{"compound": "GeSb2SeTe3", "system": "neutral Te vacancy (next to 3 Ge) in a sheet, 28-atom cell, from the pure elements", "method": "GGA-PBEsol", "remark": "doubtful: it includes the strain energy of another functional's geometry", "defect formation enthalpy ΔH_f [eV]": 1.8}
{"compound": "MoWS4", "space_group": "P-6m2", "system": "neutral tungsten on the molybdenum site, referenced to the elemental phases, 24 atoms per supercell, biaxial ε_∥ = +1.6% in (0001)", "method": "DFT-LDA", "remark": "doubtful: it includes the strain energy of another functional's geometry", "defect formation enthalpy ΔH_f [eV]": 0.2}